crystal & symmetry & method & calculated direct gap Eg^dir [eV] & calculated energy gap including spin-orbit interaction [eV] \\
\hline
Zn3Al2Se6 & C2, No. 5 & HSE06 & 2.98 & 2.86 \\